First-principles data

| formula | symmetry | system | measured | theory | remark | result |
|---|---|---|---|---|---|---|
| orthorhombic PdPt5ZnAl | I212121 | - | - | GGA-PBEsol | - | mean separation ⟨d⟩ between palladium and its 12 closest neighbors 2.736 Å |
| Nb2S5 | C2 | (100) surface, 19.5 Å film | - | GGA-PBE | - | calculated VBM–CBM gap 0.65 eV |
| tetragonal CoCuAl2 | P4/mmm | - | - | GGA-PBE | - | density of states within about 0.2 eV of the Fermi energy 0.385 states/eV per atom; mean Fermi velocity ⟨vF⟩ 5.485 10⁵ m/s; spin polarisation of the electronic states near the Fermi level 2.01 %; largest atomic spin magnetic moment 0.467 μB |
| monoclinic YSc5N6 | C2/m | neutral N vacancy defect (next to 5 Sc and 1 Y), 36-atom cell, from the pure elements | - | LDA | - | E_form 3.75 eV |
| WNbSi4 | C2/m | neutral Si-on-W antisite, 36-atom cell, from the pure elements | - | SevenNet-l3i5 (machine-learned potential) | - | E_form 3.01 eV |
| orthorhombic RuPtAuCu | Pmm2 | (110) facet, 9.0 Å film | - | GGA-PBE | - | density of states within about 0.2 eV of the Fermi energy 1.144 states/eV per atom; spin polarisation of the electronic states near the Fermi level 3.81 %; largest atomic spin magnetic moment 0.332 μB |
| coesite (SiO2) | - | P at the O position (site 3 of 5), 1 in 16 | undoped SiO2 (quartz, P3121): band gap 9.0 eV (approximate) | PBE0@PBE | doubtful | calculated largest spacing between adjacent energy levels near the Fermi level 3.021 eV |
| rhombohedral ordered Hg0.5Zn0.5Te | R3m | (11-20) facet, 8.9 Å film | - | LDA | - | ionization potential 5.18 eV |